Computed values

rev-vdW-DF2 predicts that TiCl4* + SiH3* → TiCl3* + SiH3Cl* on Ti5Si3(0001) (Si/Ti termination) (remark: this method missed its lab check; the program warned about an electronic state; a much lower path may exist; only an estimate, as no saddle converged; further bonds break past the saddle) has an activation energy relative to the separately adsorbed reactants of 3.04 eV. r²SCAN ΔSCF predicts that Be on Ga's site next to S on As's site in CuAu-I ordered InGaAs2 in P-4m2 (In and Ga in alternate (001) planes (the real alloy is mostly random), charge 0, atom: Be with 1 S at 2.31 Å and 3 As at 2.31 to 2.32 Å, part of the defect) (remark: such values missed their lab check, which had only other elements; one k-point can split like atoms by about 0.3 eV) has a Be 1s core-level binding energy shift relative to substitutional Be on the Ga site in charge state -1 of 0.77 eV. DFT (r2SCAN) gives P at the coincidence interface of Rh(111) with TiN(001) (one solute atom per 1.00 nm², matched at 16:11 surface cells, rotated by 4.3°, TiN strained by 2.4% and -0.8%) (remark: not checked against measurements; an idealized interface, with no sites tried inside the TiN; the host has moments that may be an artifact) a ΔE_seg (free surface) for a solute moving from a bulk Rh substitutional site onto the Rh fracture surface, negative if bound of -1.89 eV. B3LYP-D4/C-PCM gives the third transition state in the aqueous cleavage of the Si-N bond of SiF3-NHSiH3 (a cluster model of silicon nitride) by HF2⁻ with NH4⁺ (3 further explicit waters, etchant at 1 mol/L, its parts already together, associative path; at this point: Si-O forms) a length of the Si–N bond to the leaving group of 1.908 Å, an imaginary-mode frequency ν_i (magnitude) of 78 cm^-1, a r(Si–O, forming) of 3.210 Å and an angle θ between the incipient bond and the bond to the leaving group (LG) of 83 deg. ωB97M-V//ωB97X-D3(BJ) predicts that the gas-phase dissociative electron attachment e⁻ + PdCpH → PdH + Cp⁻ (remark: not checked against measurements) has a minimum energy thermochemically required for the reaction at 0 K of 0.13 eV. DFT (PBEsol) gives GaN in the flat-layer P6_3/mmc-type hexagonal structure (planarity imposed), with Zn on 8.33% and Ti on 8.33% of cation sites (on a wurtzite-phase (0001) template at 0% epitaxial strain, single quasirandom Ga40Zn4Ti4N48 supercell) (remark: not checked against measurements) a unit-cell edge length a of 3.199 Å and a unit-cell dimension along the c axis of 4.970 Å. DFT (r2SCAN) predicts that a Zn atom (with a share of the trapped electrons; neighbours O at 1.92, 2.22 and 2.30 Å; nearest metal Zn at 2.39 Å; 1.66 Å from the defect) at an O vacancy holding one H (charge -1; as H on metal; the missing O was bonded to 1 Ga and 3 Zn; nearest metals Zn at 1.7 Å, Ga at 1.7 Å, Zn at 1.8 Å, Zn at 2.1 Å and Zn at 3.7 Å) in amorphous Ga-Zn oxide (Ga:Zn = 1:1) (remark: not checked against measurements; a learned potential made the glass; it may ionize in a larger cell; metals trap two of the electrons; without the cell's charged background, about 0.2 eV higher per unit of positive charge; with the core hole its sign may differ) has an initial-state Zn 1s core-level binding energy shift relative to the Zn average in the defect-free film of 0.30 eV and an initial-state contribution to the Zn 1s binding energy shift, referenced to the same atom with no defect present of 0.17 eV. LAK on r²SCAN geometries predicts that an O atom (bonded to 2 In and 1 Zn; 3.05 Å from the defect) at an O vacancy with one H 3.0 Å away (charge -1; as H on metal; the missing O was bonded to 1 Ga and 2 Zn; the metals nearest to the vacant site are Ga at 1.6 Å, Zn at 1.7 Å, Zn at 2.0 Å, Zn at 3.0 Å and Zn at 3.2 Å) in a-InGaZnO (In:Ga:Zn = 5:1:3) (remark: such values missed their lab check; a learned potential made the glass; it may ionize in a larger cell; metals trap two of the electrons, and in HSE06 such forms are almost never as stable as charge +1) has a ¹⁷O NMR quadrupolar coupling parameter C_Q of 5.34 MHz. HSE06 (partly with r²SCAN force constants) + T-matrix and Boltzmann transport predicts that interstitial Ta in diamond cubic Si in Fd-3m (charge +2, 3 unpaired electrons, no free-carrier scattering, 1e20 defects/cm³) (remark: the same calculation in r2SCAN missed its lab check on dopants that give free carriers; leaves out scattering by the defect's spin or reorientation) has a reduction in lattice thermal conductivity at 300 K of 71 % and an extra thermal resistivity at T = 300 K of 14 m K/kW. DFT (r2SCAN) gives Sc on Al's site next to Si on Al's site in wurtzite AlN in P63mc (charge -1) a Bader charge on a single Al atom at 3.3 Å from the defect centre of 2.40 e, a Bader charge on a single N atom at 3.3 Å from the defect centre of -2.31 e, a mean Bader charge on 2 Al atoms at 3.4 Å from the defect centre of 2.40 e, a Bader charge on a single N atom at 3.4 Å from the defect centre of -2.40 e, a Bader charge on a single N atom at 3.5 Å from the defect centre of -2.30 e and a Bader charge on a single Al atom at 3.9 Å from the defect centre of 2.40 e. DFT (r2SCAN) predicts that the N_{i}-V_{Al} associate in Al in Fm-3m has a defect relaxation volume (216-site supercell) of 0.5 Å3, a minimum interatomic distance between the defect atom and Al of 1.93 Å and a separation between the N defect and the vacancy center of 2.21 Å. HSE06-D3(BJ)//r²SCAN+rVV10 predicts that the reaction O-H* + InCp → O-In* + CpH (first ligand exchange) on amorphous InGaZnO4 with 6.9 OH per nm² (1.16 nm² cell) (remark: one patch of a glass that a learned potential made) has a vacuum-referenced LUMO level of the slab after the step and desorption of any gaseous product of -3.66 eV. B2GP-PLYP-D3(BJ)//ωB97X-D3(BJ) predicts that the gas-phase dissociative electron attachment e⁻ + MnCp(CO)2(NCMe) → MnCp(CO)(NCMe)⁻ (rearranged) + CO (NCMe: acetonitrile) (remark: not checked against measurements; the double hybrid and the other functionals disagree; a ground state's spin is unsure) has a minimum energy thermochemically required for the reaction at 0 K of 2.36 eV. RPBE//r²SCAN+rVV10 gives the reaction O-TaCl4* + H2 → O-TaHCl3* + HCl (co-reactant's ligand exchange; following O-H* + TaCl5 → O-TaCl4* + HCl; the grafted Ta is bonded to one O and one OH of the surface) on hydroxylated α-cristobalite SiO2(101) (single silanols, 4.9 OH/nm²) (1.63 nm² surface cell) (remark: r2SCAN+rVV10 missed its lab check on barriers) an E_a (from the adsorbed state) of 1.16 eV, a transition-state energy relative to the separated reactants of 1.13 eV, a reverse barrier height measured from the adsorbed product state of 0.28 eV and an overall ΔE‡ including the desorption step (greatest rise from any state to any that follows it) of 1.16 eV. rev-vdW-DF2 predicts that conversion of surface-bound cyclo[C(CH2CH3)CH(O)CHCHCH] to cyclo[C(CHCH3)CH(O)CHCHCH] by O adatoms, with OH* as co-product, on Rh(100) has a C–H distance in the transition state, breaking bond of 1.36 Å, a d(H–O) at the transition state for the incipient bond of 1.20 Å, a magnitude of the TS imaginary frequency with the slab atoms held fixed of 1265 cm^-1, a net charge on the adsorbate at the saddle point (Bader partitioning) of -1.12 e and a ZPE difference between transition state and initial state of -0.11 eV. DFT (r2SCAN) gives an O atom (bonded to 4 In; 2.99 Å from the defect) at an O vacancy (charge +2; the missing O was bonded to 4 In; nearest metals In at 2.1 Å, In at 2.3 Å, In at 2.6 Å, In at 2.7 Å and In at 3.3 Å) in amorphous form of In2O3 (remark: not checked against measurements; a learned potential made the glass; without the cell's charged background, about 0.2 eV higher per unit of positive charge; with the core hole its sign may differ) an initial-state O 1s core-level binding energy shift relative to the O average in the defect-free film of 0.23 eV and an initial-state contribution to the O 1s binding energy shift, referenced to the same atom with no defect present of 0.14 eV. r²SCAN+rVV10 predicts that the reaction Ga-N-H* + BCl3 → Ga-N-BCl2* + HCl (next cycle's ligand exchange; following N-H* + GaMe3 → N-GaMe2* + CH4 and then N-GaMe2* + NH3 → N-GaMe(NH2)* + CH4 and then N-GaMe(NH2)* + NH3 → N-Ga(NH2)2* + CH4; the grafted Ga is bonded to one N and one NH2 of the surface) on β-Si3N4(0001) with NH2 at 6.0 × 10¹⁴ cm⁻² and NH at 6.0 × 10¹⁴ cm⁻² (1.50 nm² surface cell) has a change in zero-point energy from the adsorbed initial state to the transition state of -0.04 eV, a zero-point energy correction to the transition-state energy relative to the separated reactants of 0.05 eV, a ZPE correction to the pre-reaction adsorption energy of 0.09 eV and a ZPE(separated products) − ZPE(separated reactants) of -0.10 eV. PBEsol ΔSCF on HSE06 geometries gives an N atom (bonded to 3 Si at 1.74 to 1.80 Å; 1.5 Å from the defect's centre; 4.6 Å into the amorphous Si2N2O from the interface) at an N vacancy (charge +1; 4.6 Å into the amorphous Si2N2O from the interface) in a stack of Si2N2O layer on the (001) surface of silicon (remark: atoms' shifts narrowly missed their lab check; one small model of the interface) a N 1s core-electron binding energy shift (ΔCEBE), zeroed at the interior average of the amorphous Si2N2O film without the defect of 0.54 eV, an initial-state term of the N 1s XPS chemical shift, measured from the mean peak position within the amorphous Si2N2O layer of the model without the defect of 0.80 eV and a total minus initial-state N 1s BE shift, both measured from the mean line inside the amorphous Si2N2O with the defect absent of -0.26 eV. DFT (r2SCAN) gives a-In-Ga-O (In:Ga = 1:1) containing an Cl_i defect (mean across sites) (remark: a learned potential made the glass; not checked against measurements; a lower hop is often missed; one hop doesn't show how mobile it is) a minimum migration barrier for a single Cl hop in the -1 charge state of 1.35 eV. DFT (r2SCAN) gives As on Ge's site next to B on Ge's site in diamond-cubic Ge in Fd-3m (at the measured lattice, charge 0, C3v symmetry, local vibrational mode: the highest of 2, 2-fold degenerate) a wave number within the harmonic approximation of 537 cm^-1, a vibrational wavenumber in the harmonic approximation using a cell with 64 sites and a single k point of 546 cm^-1 and a harmonic wavenumber ν̃ after ¹¹B → ¹⁰B isotope substitution of the defect boron atom of 561 cm^-1. DFT (r2SCAN) predicts that a Si dangling bond (backed by two O and one Si) near the interface of SiO2 on Si(110) (1.4 Å into the amorphous SiO2 from interface 1, total charge 0, reaction: Si-Cl + H2O → Si-OH + HCl) (remark: one path at one site in one model; not checked against measurements) has an E_rel of the initial state (ref. charge-neutral passivated site alone and free H2O) of -0.27 eV and a product-state energy referenced to the isolated neutral passivated defect and gaseous H2O of -0.31 eV. ωB97M-V/SMD//B3LYP-D4 gives the second transition state in the aqueous cleavage of the Si-Sb bond of Si(OH)3-SbH2 (a cluster model of antimony-doped silicon) by HF2⁻ (3 further explicit waters, etchant at 1 mol/L, associative path; at this point: Si-Sb breaks) a bond order (Wiberg) of the Si–Sb linkage to the departing fragment of 0.41, an IAO partial charge of the central Si of 1.82 e and a partial charge on the leaving antimony from intrinsic atomic orbital analysis of -0.37 e. HSE06 at r²SCAN's lattice gives N on O's site next to a vacancy of O in cubic Y2O3 in Ia-3 (charge +1, C1 symmetry) a smallest bond length r(N–Y) at the defect centre of 2.167 Å. r²SCAN+rVV10 predicts that W_Hf near the interface of monolayer WS2 capped with amorphous HfO2 (distance to interface 1 = 5.7 Å, in a-HfO2, O coordination number 6) (remark: one site in one model; the same calculation in HSE06 missed its lab check) has a trap energy above the valence band of 1L WS2, +2/+1 transition of 1.51 eV. BEEF-vdW on rev-vdW-DF2 geometries predicts that an ordered monolayer of the alcohol C18H38O (R-OH → RO* + H*, R = octadecyl, H* on a surface anion) on bare (10-10) surface of GaN (remark: not checked against measurements; a small difference, which magnifies errors) has a reaction energy per additional molecule as coverage goes from 2.43 to 3.04 nm⁻² (negative if favourable) of -3.5 eV and a reaction energy per additional molecule as coverage goes from 3.04 to 4.06 nm⁻² (negative if favourable) of -3.7 eV. PBEsol on r²SCAN geometries gives Ag diffusion via vacancies in PtAl2 in Fm-3m (substitutional on the Al site, paired with V_Al) (remark: the same calculation in r2SCAN missed its lab check) an activation energy for diffusion with a frozen-in vacancy concentration of 0.88 eV. PBEsol on rescaled r²SCAN geometries gives the bound vacancy–carbon pair in Au in Fm-3m (equilibrium vacancies, 1 bar CH4 + 1 bar H2, compound formation excluded) (remark: not checked against measurements) a common logarithm of the equilibrium C-to-host atom ratio in solid solution at 100 °C of -66.9, a common logarithm of the equilibrium C-to-host atom ratio in solid solution at 400 °C of -34.3 and a common logarithm of the equilibrium C-to-host atom ratio in solid solution at 800 °C of -18.9. RPBE-D3(0) on r²SCAN+rVV10 geometries gives one P atom on suspended 1H-WS2 monolayer with a closest-spaced top–bottom pair of S vacancies (remark: barely checked against measurements) a binding energy at the most stable site (relative to the free atom, positive if bound) of 4.20 eV and a ΔE_trap at the deepest site (relative to a pristine-sheet adatom, negative if trapped) of -3.48 eV. harmonic transition-state theory on r²SCAN+rVV10//rev-vdW-DF2 gives the reaction CH3* → CH2* + H* on Ni/Si-terminated NiSi(111) precovered with 5.2 CH3 per nm² (1.16 nm² cell) (remark: the same calculation in rev-vdW-DF2 missed its lab check on clean surfaces' barriers) a log10(k_1/s⁻¹), forward step, T = 200 °C of 5.1, a log10(k_1/s⁻¹), forward step, T = 300 °C of 6.5 and a log10(k_1/s⁻¹), forward step, T = 400 °C of 7.4. G0W0@ωB97X-D3(BJ)//ωB97X-D3(BJ) gives gaseous GeH3(SMe) (name: (methanethiolato)germane) (remark: not checked against measurements) a binding energy of occupied level 8, counted from the highest, with levels of like energy grouped of 20.8 eV and a binding energy of occupied level 9, counted from the highest, with levels of like energy grouped of 24.3 eV. DFT (r2SCAN) predicts that the As_{F} defect in rhombohedral YOF in R-3m has a Bader charge of the As atom in charge state +6 of 2.75 e. PBEsol on HSE06 geometries gives La on Hf's site next to Ta on Hf's site in HfO2 in Pca21 (charge -3, spin 1/2, about C1 symmetry, nucleus: Ta with 6 O at 2.00 to 2.39 Å and 1 Hf at 2.93 Å, part of the defect and with the most spin) (remark: transition-metal guests' couplings missed their lab check; much of the isotropic part may be the PAW potential's error; the PAW potential made test molecules' isotropic parts too large; the electron may be partly the host's own; the orbital term is left out, and may be large; the isotropic part lacks core polarization) an A_iso(¹⁸¹Ta) of -91.3 MHz.